Compound & Symmetry & Case & Method & Calculated largest E$_{g}$ near the Fermi energy [eV] & Calculated energy of the lowest unoccupied state relative to the highest occupied state [eV] \\
\hline
tetragonal CuGaSiSe$_{4}$ & I$\bar{4}$, #82 & neutral Cu vacancy (V$_\text{Cu}$), 35-atom cell & HSE & 2.781 & 0.000 \\